DFT results

We ran LDA on the point defect Te_S (site 6 of 6) in HfTiS3Se (Cm, #8) (1 out of 18) (remark: doubtful: it includes the strain energy of another functional's geometry) and found that its substitution energy is 1.21 eV. We ran r2SCAN on the point defect Ga_Al (site 6 of 7) in InAl7P2As6 (Pm, #6) (1 out of 14) and found that its substitution energy is 0.38 eV. We ran PET-MAD-S 1.6 (machine-learned potential) on the point defect Li_Au in Sr2AuZn5 (P21/m, #11) (1 out of 4) and found that its substitution energy is 1.49 eV. We ran PET-OMAD-S+D3(BJ) (machine-learned potential) on the point defect Te_I in ZrIBr2 (Amm2, #38) (1 out of 8) and found that its substitution energy is 0.98 eV. We ran r2SCAN-L on Cu substituting for Pt in PtCoO2 (R-3m) (1 in 7) (remark: doubtful: it includes the strain energy of another functional's geometry) and found that its substitution energy is 0.02 eV. When the point defect Ge_In in HfAuIn (P-6m2, #187) (1 out of 12) is calculated with HSE06 (remark: doubtful: it includes the strain energy of another functional's geometry), the substitution energy is -0.28 eV. When Sn substituting for In in ScZr9In2 (P4/mmm) (1 in 4) is calculated with r2SCAN+rVV10, the substitution energy is -0.48 eV. We ran SevenNet-l3i5 (machine-learned potential) on the point defect Al_Pt (6-fold site) in Ba3Pt7Ga2 (C2/m, #12) (1 out of 21) and found that its substitution energy is 0.07 eV. When Tc substituting for Re in Ba2CaReO6 (I4/m) (1 in 4) is calculated with PET-OMAD-S (machine-learned potential), the substitution energy is 0.83 eV. We ran PBEsol on the point defect Ti_Ru in YRuSi (P4/nmm, #129) (1 out of 8) and found that its substitution energy is 1.09 eV. We ran SevenNet-0 (machine-learned potential) on the point defect In_Ge (site 1 of 6) in Ge3Si (R3m, #160) (1 out of 24) and found that its substitution energy is 0.53 eV. We ran LDA on Pb substituting for In in InGaB2P4 (Amm2) (1 in 4) (remark: doubtful: it includes the strain energy of another functional's geometry) and found that its substitution energy is 1.81 eV. When As substituting for Ir in Cs2KIrBr6 (Fm-3m) (1 in 4) is calculated with PBEsol, the substitution energy is -0.96 eV. We ran HSE06 on the point defect Ca_Ba (site 1 of 2) in Ba4La3YTe8 (R-3m, #166) (1 out of 8) and found that its substitution energy is 0.94 eV. We ran optPBE-vdW on Ga substituting for Sb in Sc4CuC2Sb (P-6m2) (1 in 4) (remark: doubtful: it includes the strain energy of another functional's geometry) and found that its substitution energy is 0.35 eV. We ran TPSS on the point defect Na_Mg in beta-NaFeO2-type MgSiN2 (1 out of 8) (remark: doubtful: it includes the strain energy of another functional's geometry) and found that its substitution energy is 3.50 eV. When the point defect Bi_Ti (next to 2 C and 4 N) in TiHfCN (Pmm2, #25) (1 out of 8) is calculated with MACE-MPA-0 (machine-learned potential), the substitution energy is 6.99 eV. When the point defect P_Sb (5-fold site) in USb2 (P4/nmm, #129) (1 out of 16) is calculated with LDA (remark: doubtful: it includes the strain energy of another functional's geometry), the substitution energy is -0.35 eV. When Br substituting for Se in Ti3NSe (Cmcm) (1 in 6) is calculated with PET-OMat-S (machine-learned potential), the substitution energy is 1.99 eV. We ran PBEsol on the point defect Sn_Bi in LaGaSbBi (P21, #4) (1 out of 8) (remark: doubtful) and found that its substitution energy is 0.17 eV. We ran r2SCAN on Zn substituting for B in AgBO2 (C2/m) (1 in 8) and found that its substitution energy is 4.85 eV. When the point defect Cu_Ir (4-fold site) in Mg2TiIr5B2 (P4/mbm, #127) (1 out of 20) is calculated with HSE06 (remark: doubtful), the substitution energy is 1.68 eV. When the point defect Hf_Ba in BaLaSi2 (P21/m, #11) (1 out of 8) is calculated with r2SCAN+SOC (remark: doubtful: it includes the strain energy of another functional's geometry), the substitution energy is 1.64 eV. When the point defect Re_Ti in anti-CdI2-type Ti2O (1 out of 18) is calculated with WC (remark: doubtful: it includes the strain energy of another functional's geometry), the substitution energy is 2.87 eV. When the point defect W_V (site 1 of 4) in CaV4O10 (Pm, #6) (1 out of 8) is calculated with BEEF-vdW (remark: doubtful: it includes the strain energy of another functional's geometry), the substitution energy is 0.96 eV. We ran PBEsol on the point defect Sn_V in Ta5VCN5 (P3m1, #156) (1 out of 4) and found that its substitution energy is 5.31 eV. When the point defect Ag_Nb in M-YNbO4 (1 out of 4) is calculated with r2SCAN, the substitution energy is 13.36 eV. We ran PBEsol on the point defect S_C in V4ZnGeC2 (P-6m2, #187) (1 out of 8) and found that its substitution energy is 1.02 eV. We ran MACE-MPA-0 (machine-learned potential) on the point defect As_P in TaRhP (Pnma, #62) (1 out of 8) and found that its substitution energy is 1.03 eV. When the point defect Ru_Ir in Ca4Ir (I41/amd, #141) (1 out of 6) is calculated with PBEsol, the substitution energy is 1.55 eV. When the point defect Pb_Bi in La5Cu2Bi (I4/mcm, #140) (1 out of 4) is calculated with PBEsol, the substitution energy is 0.65 eV. We ran BEEF-vdW on Co substituting for Rh (site 2 of 2) in NbRh (Pmma) (1 in 12) (remark: doubtful: it includes the strain energy of another functional's geometry) and found that its substitution energy is 0.88 eV.